Calculated properties

DFT-HSE06 predicts that BaIrRhO6 (P312) (remark: doubtful: it includes the strain energy of another functional's geometry) has a formation energy per atom of -1.18 eV per atom.
DFT (LDA) gives HfNbS4 (P2/m) (remark: doubtful: it includes the strain energy of another functional's geometry) a formation energy per atom of -1.40 eV per atom.
DFT-r2SCAN predicts that AgTlSiSe4 (I-4) has a formation energy per atom of -0.37 eV per atom.
DFT-HSE06 gives RbK4CuBi2 (R-3m) a formation energy per atom of -0.38 eV per atom.
LAK gives W2AuAl (I4/mmm) a formation energy per atom of 0.27 eV per atom.
DFT-HSE06 gives ScAlGe (Cmcm) (remark: doubtful: it includes the strain energy of another functional's geometry) a formation energy per atom of -0.66 eV per atom.
PET-OMat-S (machine-learned potential) predicts that U2Pd2Sn (P4/mbm) has a formation energy per atom of -0.27 eV per atom.
DFT (LDA) predicts that Zr2Sn3Se10 (C2/m) has a formation energy per atom of -0.76 eV per atom.
DFT-HSE06 predicts that Sc2ZrNiCu2Al3 (Amm2) has a formation energy per atom of -0.56 eV per atom.
DFT-HSE06 predicts that CaLaZn (I4mm) (remark: doubtful: it includes the strain energy of another functional's geometry) has a formation energy per atom of -0.16 eV per atom.
rMS-RPBEl predicts that Sc3Te4 (C2/m) (remark: doubtful: it includes the strain energy of another functional's geometry) has a formation energy per atom of -1.29 eV per atom.
DFT-PBEsol predicts that Sc3RhCu2Al3 (P-62m) has a formation energy per atom of -0.60 eV per atom.
DFT-r2SCAN predicts that BaCaIn2Bi4 (Imma) has a formation energy per atom of -0.48 eV per atom.
rev-vdW-DF2 gives Sn2Pt3S5Se5 (P3m1) a formation energy per atom of -0.42 eV per atom.
DFT-PBEsol predicts that Ni3Cu4 (R3m) has a formation energy per atom of 0.01 eV per atom.
r²SCAN+rVV10 gives TlSnGaF6 (P3) a formation energy per atom of -2.55 eV per atom.
PET-OMAD-S (machine-learned potential) gives Li8Ge (I4/mmm) a formation energy per atom of -0.14 eV per atom.
SevenNet-0 (machine-learned potential) predicts that FePtNi4 (Cmmm) has a formation energy per atom of -0.06 eV per atom.
DFT-PBEsol gives ScSbSTe2 (Cm) a formation energy per atom of -0.41 eV per atom.
DFT-PBEsol gives Pd5AuIn4 (Immm) a formation energy per atom of -0.37 eV per atom.
MACE-MPA-0 (machine-learned potential) predicts that HfTi2Ga4 (Immm) has a formation energy per atom of -0.42 eV per atom.
r²SCAN+rVV10 gives CdHg3Te4 (I-42m) a formation energy per atom of -0.24 eV per atom.
DFT-r2SCAN gives an atomically thin sheet of GeBiSbTe4 a formation energy per atom of -0.12 eV per atom.
DFT-HSE06 predicts that ZnMg3S4 (P-43m) has a formation energy per atom of -1.26 eV per atom.
DFT-HSE06 predicts that PdAuAg2Sn6 (P2) (remark: doubtful: it includes the strain energy of another functional's geometry) has a formation energy per atom of -0.06 eV per atom.
DFT-HSE06 predicts that Ba4PtAu (C2/m) has a formation energy per atom of -0.61 eV per atom.
DFT-r2SCAN gives Sc10FeRu (P-1) (remark: doubtful: it includes the strain energy of another functional's geometry) a formation energy per atom of -0.09 eV per atom.
MS0 predicts that Pb2AlNbO6 (Fm-3m) has a formation energy per atom of -2.26 eV per atom.
mBEEF predicts that MgCuZn2Se4 (I-42m) (remark: doubtful: it includes the strain energy of another functional's geometry) has a formation energy per atom of -0.68 eV per atom.
WC gives MnCr6Ga6 (Immm) (remark: doubtful: it includes the strain energy of another functional's geometry) a formation energy per atom of 0.08 eV per atom.
r²SCAN+D3(BJ) gives As2S2Se (R-3m) a formation energy per atom of -0.09 eV per atom.
DFT-r2SCAN gives AgInZnGeTe4 (I-4) a formation energy per atom of -0.24 eV per atom.